| crystal | space group | system | functional | remark | result |
|---|---|---|---|---|---|
| orthorhombic Ba3CaSi2 | Ibam | B on the Si site (B_Si) | r2SCAN with HSE06 band edges | further charges may be stable | (2+/0) level relative to the valence band maximum 0.01 eV; (2+/0) level's depth below the conduction band minimum 0.34 eV |
| ScHBrCl | P63mc | - | r2SCAN+rVV10 | - | exfoliation energy (E_exf) 15.0 meV/Å^2; E_exf 40 meV/atom; vacuum level difference between the two sides of the monolayer 0.24 eV; geometric thickness of one layer (without vdW radii) 3.53 Å; lattice strain on going from bulk to free-standing monolayer 0.0 % |
| orthorhombic C8H6Br2CdN4 | Cmcm | - | r2SCAN+rVV10 | - | formation energy from the elements -0.02 eV per atom |
| tetragonal CaMnGe (001) surface | P4/nmm | Ca-terminated, with Ge beneath, from the bulk band edges | HSE06 | - | IP 2.38 eV |
| CrB | Cmcm | (001) surface, ending in CrB over CrB | r2SCAN | - | γ_surf 3.59 J/m2 |
| stannite Ag2CdGeSe4 | - | F on the Se site (F_Se) | r2SCAN+rVV10 with HSE06 band edges | further charges may be stable | (1+/1-) level relative to the valence band maximum 0.81 eV; (1+/1-) level's depth below the conduction band minimum 0.06 eV |
| Ti5Si3 | P63/mcm | dilute Sb solute | r2SCAN | it replaces Si | E_sol at the solubility limit 0.50 eV; solute relaxation volume 8.8 Å³ per solute atom |
| hexagonal HfRuSi (11-21) surface | P-62m | terminated by 2 Si, with 2 Hf beneath and, on the other side, RuSi-terminated, with Hf beneath | r2SCAN | - | average surface energy 2.13 J/m2; average tensile surface stress (τ11 + τ22)/2 1.6 N/m |
| Ba2ZnMoO6 | Fm-3m | Co on Zn's site | r2SCAN with HSE06 band edges | further charges may be stable | (0/1-) level relative to the valence band maximum 3.05 eV; (0/1-) level's depth below the conduction band minimum 0.58 eV |
| tetragonal NiPt5 (100) surface | P4/mmm | terminated by half a plane of NiPt2, with 3 Pt beneath | r2SCAN | - | mean in-plane tensile surface stress 3.5 N/m |
| monoclinic ZrO2 | P21/c | Ge on the Zr site complexed with Sr on the Zr site (Ge_Zr–Sr_Zr) | PBE0 | - | binding energy of the complex ((Ge_Zr–Sr_Zr)′′ formed from Ge_Zr^× + Sr_Zr′′, energy released on pairing) 0.63 eV; binding energy of the complex ((Ge_Zr–Sr_Zr)′′′′ formed from Ge_Zr′′ + Sr_Zr′′, energy released on pairing) -0.42 eV |
| monoclinic Ga2Se3 | - | native Se interstitial (Se_i), under the most favorable growth conditions for the defect | r2SCAN with HSE06 band edges | further charges may be stable | defect formation energy of the +2 charge state for EF at the valence band edge 0.81 eV; defect formation energy of the +1 charge state for EF at the valence band edge 1.25 eV; defect formation energy of the 0 charge state for EF at the valence band edge 1.78 eV; defect formation energy of the -2 charge state for EF at the valence band edge 5.76 eV |
| tetragonal Ag2AlBS4 | I-4 | Si on the Al site (Si_Al), under the most favorable growth conditions for the defect | r2SCAN with HSE06 band edges | further charges may be stable | formation energy (EF = Eg/2) 1.14 eV |
| hexagonal CdTe | - | Y on the Cd site (Y_Cd), under the most favorable growth conditions for the defect | r2SCAN+rVV10 with HSE06 band edges | - | defect formation energy of the +1 charge state for EF at the valence band edge 0.01 eV; defect formation energy of the 0 charge state for EF at the valence band edge 1.61 eV; defect formation energy of the -1 charge state for EF at the valence band edge 3.80 eV |
| stannite Cu2CdSnSe4 (101) surface | - | terminated by half a plane of Cd, with Se beneath | r2SCAN | - | Δz of surface Cd (positive away from the slab center) -1.32 Å |
| LiInMo3O8 | P3m1 | V on Li's site, in the growth that favours it most | r2SCAN with HSE06 band edges | further charges may be stable | formation energy (EF = Eg/2) 0.65 eV |